crystal & symmetry & system & experimental value & method & remark & result \\
\hline
3R-LaCuO$_2$ & - & ε = +3% along [11-20], all other strain components zero & - & SCAN0 & - & calculated smallest direct gap 4.808 eV; energy relative to the unstrained cell 7.258 meV/atom; uniaxial stress, positive in tension 4.982 GPa \\
ordered Mg$_{0.6}$Zn$_{0.4}$S$_{0.6}$Se$_{0.4}$ & No. 160 & in the Cd$_3$Zn$_2$S$_3$Se$_2$ lattice & - & mBEEF & doubtful: the cell isn't fully relaxed & calculated smallest direct gap 2.456 eV \\
K$_2$GaF$_5$ & No. 123 & - & - & LDA & - & calculated smallest direct gap 5.825 eV \\
ilmenite CdSnO$_3$ & No. 148 & ε_[11-20] = -0.75%, uniaxial & unstrained CdSnO3 (ilmenite, R-3): band gap = 3.07 eV & evGW0@r2SCAN & - & calculated smallest direct gap 2.795 eV \\
Hf2TiSiO8 & I-4m2 & at 6 GPa & - & TM & - & calculated smallest direct gap 3.930 eV \\
MgMoN2 & P63/mmc & +4.5% biaxial strain in the (10-10) plane, other dimensions held & - & PBEsol & - & calculated smallest direct gap 1.509 eV \\
KNaLiVTe4 & I-4 & - & - & HSE06 & - & calculated smallest direct gap 1.254 eV \\
ordered GeZr$_{0.5}$Ti$_{0.5}$O$_4$ & No. 35 & - & - & r²SCAN & - & calculated smallest direct gap 2.260 eV \\
ordered PbHgSe$_{1.5}$Te$_{0.5}$ & No. 160 & - & - & r²SCAN & - & calculated smallest direct gap 0.695 eV \\
orthorhombic CaH$_2$ & - & - & - & TPSS & - & calculated smallest direct gap 4.076 eV \\
MgCdHg2Se4 & I-42m & -1.6% uniaxial strain along [100] & - & HSE06 & - & calculated smallest direct gap 1.047 eV; energy relative to the unstrained cell 0.597 meV/atom; uniaxial stress, positive in tension -0.408 GPa \\
ordered Ba$_{1.5}$Sr$_{0.5}$PbS$_4$ & No. 5 & in the Ba$_3$SrSn$_2$S$_8$ lattice & - & HISS & - & calculated smallest direct gap 3.204 eV \\